Calculated properties

| crystal | space group | method | remark | mixing enthalpy with respect to I-42d ZnSnP2 and I-42d ZnSiP2 [meV per atom] |
|---|---|---|---|---|
| ordered ZnSn0.75Si0.25P2 | C2 | M06-SX | doubtful: it includes the strain energy of another functional's geometry | 12.32 |